Computed values

Crystal  Symmetry  Case  Method  Result
IrAsSe  Pmn21  (110) surface plane  r²SCAN+rVV10  ionization potential 5.16 eV
TaPt2  P-3m1  -  r2SCAN meta-GGA  density 19.70 g/cm³; cohesive energy 6.85 eV/atom; states at Fermi level 0.676 per eV per atom
LaYI2Cl4  Amm2  -  r²SCAN+U ΔSCF, scaled to measurement  estimated energy of Ce³⁺'s lowest 4f-5d absorption 3.17 eV
K2MgSiS4  C2  -  r²SCAN+rVV10  density 2.05 g/cm³; energy above competing phases 48 meV/atom; cohesive energy 3.96 eV/atom